First-principles data

A B interstitial defect (B_i) in TiSi2 (Fddd) (most stable site, B next to 4 Si and 2 Ti, B taken from B2H6 with release of H2) was studied in DFT (r2SCAN) (remark: not checked against measurements), where its solution energy without ZPE correction equals 0.75 eV and its solution energy E_sol including zero-point energy equals 0.41 eV. ZB AlN:Zn (Zn on 6.25% of cation sites, compensating V_N on 2.08% of N sites) (stress-free, one quasi-random Al45Zn3N47 cell) was studied in HSE06 on r²SCAN+rVV10 geometries (remark: not checked against measurements), where its energy relative to the wurtzite phase equals 33.4 meV per formula unit. Ru(10-10) with one top-layer Ru atom replaced by Pt was studied in r²SCAN+rVV10 on rescaled rev-vdW-DF2 geometries (remark: the same calculation in rev-vdW-DF2 missed its lab check on pure metals), where its substitution energy of Pt for Ru relative to bulk Pt and bulk Ru equals -0.81 eV and its E_segr from a like site at 4.6 Å depth to this site (negative if exothermic) equals -0.73 eV. Within DFT (r2SCAN), an In atom (bonded to 5 O; 3.11 Å from the defect) at an O vacancy holding one H (charge +1; as H on metal; the missing O was bonded to 2 In and 1 Ga; nearest metals Ga at 1.9 Å, In at 2.3 Å, In at 2.6 Å, Zn at 2.8 Å and In at 3.1 Å) in melt-quenched amorphous InGaZnO4 (quench rate 270 K/ps) (remark: not checked against measurements; a learned potential made the glass; without the cell's charged background, about 0.2 eV higher per unit of positive charge; with the core hole its sign may differ) is found to have an In 1s BE shift (initial state only) vs. mean In BE of the defect-free film of 0.46 eV and an initial-state chemical shift of the In 1s XPS binding energy from the same atom's defect-free value of 0.39 eV. polar orthorhombic (Pca21) Hf0.5Zr0.5O2 with Sn on 6.25% of the cation sites and uncompensated vacancies on 1.56% of the O sites (stress-free, one quasi-random Hf15Zr15Sn2O63 cell, uniform polarization reversal with oxygen crossing the cation planes, through Pbcm) was studied in r²SCAN+rVV10 (remark: this method missed its lab check; real films switch at far lower fields), where its intrinsic coercive field from max. dE/dP along the path, forward switching equals 14.2 MV/cm and its intrinsic coercive field from max. dE/dP along the path, backward switching equals 14.1 MV/cm. Within r²SCAN+rVV10 on rescaled rev-vdW-DF2 geometries, Hf-substituted IrSi(011) (Si-terminated, one Si → Hf, site depth 4.5 Å) (axes b < a < c) (remark: the same calculation in rev-vdW-DF2 missed its lab check on pure metals; a whole plane shifted sideways, so it may depend on the slab's size) is found to have a substitution energy of Hf for Si relative to bulk Hf and bulk Si of 0.33 eV. an antiparallel PtS2 homobilayer with the stacking sequence AbC AcB (at +2% biaxial strain, sites lettered from the bottom, anions in capitals) was studied in HSE06 on r²SCAN+rVV10 geometries (remark: not checked against measurements), where its vacuum-aligned VBM (upper-side vacuum as zero, at 0.25 of the Γ-to-K path) equals -6.385 eV, its layer 1 contribution to the VBM (layers counted from the bottom) equals 53 %, its layer 2 contribution to the VBM (layers counted from the bottom) equals 47 %, its CBM with respect to the top-surface vacuum level (at 0.50 of the distance from Γ to M) equals -4.604 eV, its fraction of the CBM state localized on layer 1 from the bottom equals 42 % and its fraction of the CBM state localized on layer 2 from the bottom equals 58 %. Mo2CoB2 (Immm) ((101) top surface, current in that plane and perpendicular to [11-1], single crystal with fully diffuse surfaces) was studied in r²SCAN + a Boltzmann size-effect model (remark: not checked against measurements; its bulk resistivity comes from a calculation that missed its lab check), where its thin-film resistivity at 295 K and 5 nm thickness equals 27.6 uOhm cm, its thin-film resistivity at 295 K and 10 nm thickness equals 22.8 uOhm cm and its thin-film resistivity at 295 K and 20 nm thickness equals 20.4 uOhm cm.